Simulation summary

PBEsol run on tetragonal TiSiC2 (P-4m2, no. 115), -1% (110) biaxial strain finished: lattice constant a = 3.173 Å, lattice constant c = 9.135 Å, density = 3.612 g/cm³, mean distance to the nearest neighbour = 1.933 Å, shortest distance from Si to its first shell of neighbours = 1.894 Å, longest distance from Si to its first shell of neighbours = 1.917 Å
PBEsol run on cubic lead (Fm-3m, no. 225) finished: lattice constant a = 4.935 Å, density = 11.45 g/cm³, mean distance to the nearest neighbour = 3.490 Å, shortest distance from Pb to its first shell of neighbours = 3.490 Å, longest distance from Pb to its first shell of neighbours = 3.490 Å; vs measured: a = 4.949 Å (293 K), density = 11.35 g/cm³ (rolled)